Calculations on an ultrathin sheet of monoclinic Mo1 S1 Se3 W1 [P2/m] (N = 2 layers) with r²SCAN+D3(BJ) yield a cleavage energy of 0.48 J/m2. Calculations on Co replacing Ag in chalcopyrite AgGaSe2 [I-42d] (substituted fraction x = 1/8) with DFT-HSE06 (remark: doubtful: it includes the strain energy of another functional's geometry) yield a substitution energy of 0.32 eV. Calculations on an ultrathin sheet of gamma-PdCl2 [P21/c] (N = 2 layers) with DFT-HSE06 yield a calculated smallest direct gap of 2.506 eV and a hole mass (harmonic mean over directions) of 1.278 m_e. With r²SCAN+SOC, we obtain for Al substituting for In in Ba5InSi2 [Fmmm] (1 in 4) a substitution energy of 0.99 eV. Calculations on N replacing C (site 2 of 4) in monoclinic C7 Hf5 Ti2 [C2/m] (substituted fraction x = 1/21) with DFT-r2SCAN yield a substitution energy of -2.26 eV. Calculations on the trigonal Te(0001) surface (film 11.9 angstroms in thickness) with WC (remark: doubtful: it includes the strain energy of another functional's geometry) yield a surface energy of 0.30 J/m2. Calculations on orthorhombic Ni1 V5 [Cmmm] with DFT-r2SCAN yield a density of states within about 0.4 eV of the Fermi level of 1.155 states/eV per atom. With DFT-r2SCAN, we obtain for I replacing S (site 3 of 3) in wurtzite-stannite Cu2ZnSnS4 (substituted fraction x = 1/16) a lattice constant a of 7.703 Å, a lattice constant b of 6.654 Å, a lattice constant c of 6.385 Å, a mean distance from the doped site to its 4 nearest neighbours of 2.812 Å and a change in volume per atom of 3.157 %. Calculations on monoclinic Cl6 Sb1 Se11 [Cm] (widely separated impurity pair) with rVV10 yield a lattice constant a of 14.42 Å, a lattice constant b of 11.18 Å, a lattice constant c of 12.92 Å and a shortest distance between the two Sb atoms of 4.402 Å. Calculations on triclinic C2 Cs1 Ga1 O6 [P-1] with HSE12 yield a calculated band gap of 6.37 eV. Calculations on the tetragonal O1 Zn1(110) surface [I4/m] (film 5.8 angstroms in thickness) with DFT-HSE06 yield a calculated smallest direct gap of 3.236 eV. Experiment gives bulk O1 Zn1 (wurtzite, P63mc) a band gap of 3.37 eV (bulk). Calculations on Pb substituting for In (site 3 of 3) in In3As2Sb [Cmc21] (4.17% Pb) with DFT-r2SCAN yield a lattice constant a of 4.436 Å, a lattice constant b of 23.02 Å, a lattice constant c of 7.270 Å and a change in volume per atom of 0.960 %. With PET-OMat-S (machine-learned potential), we obtain for a neutral missing K atom in TlSe-type KInS2 (32-atom cell, μ_i = μ_i(pure element)) a formation energy of 2.24 eV. With RPA@r²SCAN, we obtain for orthorhombic Mo1 N2 V1 [Pmm2] an energy of mixing from MoN and VN in the P-6m2 structure of -26.43 meV/atom. With DFT (LDA), we obtain for Cl replacing F in a sheet of F1 Ti1 (substituted fraction x = 1/18) a density of states within about 0.4 eV of the Fermi level of 0.373 states/eV per atom. With PBEsol+DMFT, we obtain for ZrCo4Au [F-43m] a largest lasting moment of a d shell in the paramagnet of 0.705 μB and a largest instantaneous moment of a d shell of 1.565 μB.